A sheet of B4PN3 was studied in PET-MAD-S 1.6 (machine-learned potential) (remark: doubtful: the cell and its end members may not have kept one structure), where its enthalpy of mixing from the two-dimensional end members BN and BP of the same structure type equals 404.2 meV/atom.
Within r2SCAN+rVV10, a sheet of beta-CdH2O2 (4-layer-thick film) is found to have an E_vac − E_CBM of 2.14 eV.